DFT results

Compound & Symmetry & Case & Functional & Remark & Result & observed \\
\hline
Bi2MnO4 & P2_1/c, monoclinic & - & r2SCAN & - & magnetic moment per atom 0.00 Bohr magnetons per atom & - \\
Ba2Sm2ZnNiMnFeO10 & P-4m2 & - & r2SCANh & 4f levels left out & calculated Eg^dir 2.63 eV & - \\
MnZr3N5 & C2/m & - & r2SCAN & - & magnetic moment per atom 0.00 Bohr magnetons per atom & - \\
strontium selenogallate & I422, tetragonal & - & r2SCAN+rVV10 & - & first-step gravimetric O2 capacity 9.3 % & - \\
Li4O(O2) & Pm & - & r2SCAN & - & ρ_calc 2.21 g/cc; energy relative to competing phases 25 meV per atom; atomization energy per atom 3.82 eV per atom & - \\
gadolinium monoxide & F-43m, cubic & - & r2SCAN & - & ρ_calc 7.49 g/cc; atomization energy per atom 6.33 eV per atom & - \\
Mn5Fe3C4 & Amm2, orthorhombic & - & r2SCAN & - & maximum local moment m_max 2.41 μB; saturation magnetisation μ_0M_s 0.00 T; abs(P(EF)) 0.00 % & - \\
Au2RuO3 & P2_1/c, monoclinic & - & r2SCAN & - & maximum local moment m_max 0.92 μB; saturation magnetisation μ_0M_s 0.00 T; abs(P(EF)) 0.00 %; E(lowest non-FM order) − E(FM) -44 meV per magnetic atom & - \\
HfN & R-3m & (01-12) surface & r2SCAN & - & γ_surf 2.05 J m-2 & - \\
Ba2Bi & I4/mmm, tetragonal & - & r2SCAN+rVV10 & - & ρ_calc 6.04 g/cc; energy relative to competing phases 20 meV per atom; atomization energy per atom 3.34 eV per atom; total DOS at the Fermi energy 0.41 per eV per atom & - \\
Cs3NaGe4 & Pnma, orthorhombic & - & HSE06 & - & calculated E_gap 1.72 eV & - \\
Mg2NiP2 & P6_3/mmc, hexagonal & - & r2SCAN+rVV10 & - & E_form -0.56 eV per atom & - \\
FeP3N6 & P-1, triclinic & - & r2SCAN+rVV10 & - & maximum local moment m_max 3.61 μB; saturation magnetisation μ_0M_s 0.00 T; E(lowest non-FM order) − E(FM) -61 meV per magnetic atom & - \\
LaYNiS5 & P-1, triclinic & - & r2SCAN+rVV10 & - & magnetic moment per atom 0.00 Bohr magnetons per atom & - \\
ScNi4Al3 & R-3m, rhombohedral & - & r2SCAN & - & volume per atom 12.7 Å³/atom & - \\
IrO2 & Pa-3 & - & r2SCAN & - & ρ_calc 12.78 g/cc; energy relative to competing phases 82 meV per atom; atomization energy per atom 5.14 eV per atom; total DOS at the Fermi energy 0.48 per eV per atom & IrO2 (P42/mnm): density 11.7 g/cm³; IrO2 (tetragonal, P42/mnm): cohesive energy 4.6736 eV per atom (0 K) \\